Calculated properties

crystal; system; functional; remark; result
amorphous HfO2 with 6.7×10¹⁴ OH/cm²; "reaction C2H5* + H2O → C2H6O + H* at a full inhibitor layer of iodoethane (bound by EtI → C2H5* + I*; 1.7 per nm²), 1.19 nm² cell"; HSE06-D3(BJ)//r²SCAN+rVV10; "r2SCAN+rVV10 missed its lab check on layers' densities and losses; one patch of a glass that a learned potential made; other bonds change too"; "reaction energy from the separated reactants to the separated products 0.26 eV; E_des of the gaseous product 0.98 eV"
bare TiN(100) slab; "reaction [C4H9S]* + TiI4 → I* + [C4H9S]TiI3* at a full inhibitor layer of butanethiol (bound by BuSH → C4H9S* + ½ H2; 5.6 per nm²), less one molecule per cell,, 1.78 nm² cell"; r²SCAN+rVV10; "not checked against measurements; in the adsorbed product the ligand only bridges to the surface; other bonds change too; the reference layer relaxed to a lower form"; ΔE, separated reactants → adsorbed products 0.55 eV
clean Ru(0001); reaction Co(iPr-amd)2 → Co(iPr-amd)* + iPr-amd* (Co(iPr-amd)2 = bis(N,N'-diisopropylacetamidinato)cobalt), 1.57 nm² cell; optB88-vdW//r²SCAN+rVV10; not checked against measurements; energy change from isolated reactants to adsorbed products, surface annealed -4.19 eV
methylated amorphous SiO2 (a model of SiOCH), with 2.8 Si-CH3 and 1.4 OH per nm²; "reaction Ru(tmm)(CO)3 → Ru(tmm)(CO)2* + CO (Ru(tmm)(CO)3 = tricarbonyl(trimethylenemethane)ruthenium) at a full inhibitor layer of (tert-butyl)(dimethylamino)dimethylsilane (bound by SiMe2(tBu)(NMe2) + H* → SiC6H15* + C2H7N; 0.7 per nm²), 1.45 nm² cell"; HSE06-D3(BJ)//r²SCAN+rVV10; "not checked against measurements; one patch of a glass that a learned potential made; the slab may have a lower form"; reaction energy from the separated reactants to the separated products 1.25 eV
clean Cu(100); "reaction Ru(EtCp)2 → C14H17Ru* + H* (by C-H scission; Ru(EtCp)2 = bis(ethylcyclopentadienyl)ruthenium) at a full inhibitor layer of butanethiol (bound by BuSH → C4H9S* + ½ H2; 5.9 per nm²), less one molecule per cell,, 1.01 nm² cell"; rev-vdW-DF2//r²SCAN+rVV10; "not checked against measurements; a surface atom is drawn up, over an unknown barrier; the reference layer relaxed to a lower form"; ΔE, separated reactants → adsorbed products 1.09 eV